First-principles data

HSE06 on r2SCAN geometries run on amorphous InGaZnO4 of low density (5.53 g/cm³), Ga atom (bonded to 4 O; 3.40 Å from the defect) at an O vacancy holding one H (charge -1; as H on metal; the missing O was bonded to 1 In, 1 Ga and 2 Zn; nearest metals Ga at 1.9 Å, Zn at 2.0 Å, In at 2.2 Å, Zn at 2.7 Å and Ga at 3.5 Å) (remark: such values missed their lab check; a learned potential made the glass; it may ionize in a larger cell; metals trap two of the electrons, and in HSE06 such forms are almost never as stable as charge +1) finished: C_Q(⁷¹Ga) = 12.1 MHz
RPBE//r2SCAN+rVV10 run on amorphous SiO2 presenting 1.4 free OH per nm², ligand transfer O* + PCl3 → O-PCl2* + Cl*, which hands Cl to a top Si atom (originally bonded to 4 O), 1.45 nm² surface cell (remark: not checked against measurements; one patch of a glass that a learned potential made; the site is in a strained three-membered ring; the surface is metastable, as it has a lower form) finished: ΔE‡ relative to the adsorbed state = 1.69 eV, transition-state energy relative to the separated reactants = 2.03 eV, barrier height for the reverse reaction = 2.33 eV, overall barrier (largest rise from any state to a later one) = 2.03 eV